With r2SCAN + SOC, we obtain for SrCa2ZnSe4 [Cmcm] a valence spin splitting of 0.00 meV, a valence spin splitting coefficient α of 0.00 eV Å, a conduction spin splitting of 0.00 meV and a conduction spin splitting coefficient α of 0.00 eV Å.
Calculations on CaLaAuTe3 [C2/m] with r2SCAN+rVV10 yield an energy above hull of 133 meV/atom, a cohesive energy of 4.29 eV/atom, a density of 6.63 g/cm³ and a formation energy with spin-orbit coupling of -1.318 eV/atom.
With r2SCAN meta-GGA, we obtain for Rh2ZnSn4 [No. 166] a volume of 20.8 Å³/atom.
Calculations on SrCaAgZn [No. 216] with r2SCAN meta-GGA yield an electrons per atom (filled shells, Ag 4d) of 9.9, a band centre from the Fermi level (filled shells, Ag 4d) of -4.80 eV, an electrons per atom (filled shells, Zn 3d) of 10 and a band centre from the Fermi level (filled shells, Zn 3d) of -7.24 eV.
Calculations on Ta5W4Mn [No. 123] with r2SCAN meta-GGA yield a permittivity at 633 nm (ε1) of -1.3 and a permittivity at 633 nm (ε2) of 18.
With r2SCAN meta-GGA, we obtain for Nb2Mn4Zn3C3 [No. 15] a volume of 12.0 Å³/atom.
With r2SCAN meta-GGA, we obtain for CsLi2(OH)3 [No. 11] a calculated least direct gap of 5.12 eV.
With HSE06 hybrid DFT, we obtain for K3Co2PaO6 [No. 12] a calculated band gap of 3.97 eV.
With r2SCAN+rVV10, we obtain for CH4LaNaO7P2 [No. 14] a quadrupole coupling size (La) of 41.6 MHz, a highest NQR line (La) of 8.89 MHz, a field gradient Vzz (C) of 0.14 ×10²¹ V/m² and a field gradient's asymmetry (C) of 0.43.
With r2SCAN+rVV10, we obtain for KLiHg2Br6 [R-3] a mean Bader charge (K) of 0.84 e, a mean Bader charge (Li) of 0.91 e, a mean Bader charge (Hg) of 0.71 e and a mean Bader charge (Br) of -0.53 e.
Calculations on YbPd2Si2 [No. 139] with r2SCAN meta-GGA yield a resistivity times mean free path along worst axis of 12.6 ×10⁻¹⁶ Ω m² and a spin polarisation of current of 31 %.
With r2SCAN+rVV10, we obtain for KNa3Zr2Se6 [No. 12] an energy above hull of 26 meV/atom, a cohesive energy of 4.24 eV/atom and a density of 4.27 g/cm³.
Calculations on Na3Ni2SnO6 [P-1] with r2SCAN+U yield a magnetisation of 0.27 T.
With r2SCAN meta-GGA, we obtain for YbAg2 [I4/mmm] an absorption of a small sphere in water (400 to 700 nm) of 30 μm²/μm³ and an absorption of a small sphere in water (700 to 1350 nm) of 5.5 μm²/μm³.
With r2SCAN meta-GGA, we obtain for NaNbS2 [No. 194] an electron mass (in the ab plane) of 0.81 m_e and an electron mass (along c) of 0.46 m_e.
Calculations on MgRuGe2 [No. 63] with r2SCAN meta-GGA yield an electrons per atom (filled shells, Ru 4d) of 7.6, a band centre from the Fermi level (filled shells, Ru 4d) of -2.95 eV, an electrons per atom (filled shells, Ge 4s) of 1.5, a band centre from the Fermi level (filled shells, Ge 4s) of -9.21 eV, an electrons per atom (filled shells, Ge 4p) of 2.9 and a band centre from the Fermi level (filled shells, Ge 4p) of -4.04 eV.
Calculations on V2CoGe [No. 11] with r2SCAN meta-GGA yield a magnetic moment of 0.00 μB/atom.
Calculations on TiCu5Zn4 [P4/mmm] with r2SCAN meta-GGA (remark: metallic, and in good metals electrons carry most of the heat) yield a bulk over shear modulus of 3.29, a longitudinal sound speed of 4.84 km/s, a transverse sound speed of 2.25 km/s, a mean sound speed of 2.54 km/s, a Debye temperature of 323 K and a minimum lattice thermal conductivity of 0.95 W/(m K).
With r2SCAN shifted to the HSE06 gap, we obtain for Li3NdTb2Se6 [No. 12] (remark: 4f levels left out) a calculated onset above band gap of 1.07 eV, an onset of direct absorption at 10 per μm of 3.38 eV, a direct absorption at 589 nm of 0.00 per μm and an efficiency of an ideal solar cell 0.5 μm thick by direct absorption of 1.6 %.
With r2SCAN meta-GGA, we obtain for Zr2Pd9Zn [No. 123] a plasma frequency of 3.44 eV, a rms Fermi velocity of 4.06 ×10⁵ m/s, a resistivity times mean free path of 19.9 ×10⁻¹⁶ Ω m², a lowest plasma frequency of 2.07 eV, a highest plasma frequency of 3.95 eV and a resistivity times mean free path along best axis of 16.1 ×10⁻¹⁶ Ω m².
Calculations on Ca4LaSe5 [I4/mmm] with r2SCAN+rVV10 yield a volume of 26.4 Å³/atom.
With r2SCAN meta-GGA, we obtain for Y3AuZn2 [No. 123] a unscreened plasma energy of free electrons of 3.84 eV, a least unscreened plasma energy over polarisations of 3.34 eV, a lowest plasmon of 12.43 eV, a sunlight absorbed by an opaque piece of 45 %, a daylight through a 10 nm film of 31 % and a width of hyperbolic range of 0.00 eV.
With r2SCAN meta-GGA, we obtain for Mo3S3Br [R-3] a field gradient Vzz (Mo) of 4.13 ×10²¹ V/m², a field gradient's asymmetry (Mo) of 0.08, a quadrupole coupling size (Mo) of 2.20 MHz, a highest NQR line (Mo) of 0.659 MHz, a field gradient Vzz (S) of -3.85 ×10²¹ V/m² and a field gradient's asymmetry (S) of 0.54.
Calculations on FePtSe4 [C2/m] with r2SCAN+rVV10 yield a plasma frequency of 2.25 eV, a rms Fermi velocity of 3.44 ×10⁵ m/s, a resistivity times mean free path of 36.4 ×10⁻¹⁶ Ω m², a lowest plasma frequency of 1.76 eV, a highest plasma frequency of 2.78 eV and a resistivity times mean free path along best axis of 23.3 ×10⁻¹⁶ Ω m².
Calculations on PuAmO3 [No. 62] with HSE06 hybrid DFT (remark: HSE06 closes the semilocal gap, though in our runs on magnetic salts it nearly always widened so narrow a gap, so its electrons may have settled in another state) yield a calculated gap of one spin of 5.64 eV.
With r2SCAN meta-GGA, we obtain for CaPdAl2 [No. 62] a plasma frequency of 2.74 eV, a rms Fermi velocity of 4.21 ×10⁵ m/s, a resistivity times mean free path of 29.3 ×10⁻¹⁶ Ω m², a lowest plasma frequency of 2.20 eV, a highest plasma frequency of 3.21 eV and a resistivity times mean free path along best axis of 22.5 ×10⁻¹⁶ Ω m².
Calculations on Ag2InGaS4 [No. 82] with GW (G0W0@r2SCAN) yield a quasiparticle weight at valence top of 0.76 and a quasiparticle weight at conduction bottom of 0.80.
With r2SCAN meta-GGA, we obtain for AuSb2O6 [P21/c] a bulk over shear modulus of 2.30, a longitudinal sound speed of 5.59 km/s, a transverse sound speed of 2.93 km/s, a mean sound speed of 3.28 km/s, a Debye temperature of 423 K and a minimum lattice thermal conductivity of 1.2 W/(m K).
With r2SCAN meta-GGA, we obtain for ordered Ba0.625Sr0.25Ca0.125 [No. 26] a magnetic moment of 0.00 μB/atom.
With r2SCAN meta-GGA, we obtain for CaAg12 [No. 139] an interband ε2 (0.5 eV) of 75, an interband ε2 (0.75 eV) of 59, an interband ε2 (1 eV) of 27, an interband ε2 (1.25 eV) of 12, an interband ε2 (1.5 eV) of 7.2 and an interband ε2 (2 eV) of 3.1.
Calculations on HgZrI2 [No. 160] with r2SCAN+rVV10 yield a formation energy of -0.69 eV/atom.
Calculations on CaTi(BO3)2 [No. 148] with r2SCAN meta-GGA yield an electron density of states mass of 14 m_e, an effective density of conduction states at 300 K of 1.3e+21 per cm³, a distance to the next conduction band of 0.01 eV, a hole mass of 2.1 m_e, a hole density of states mass of 4.7 m_e and an effective density of valence states at 300 K of 2.6e+20 per cm³.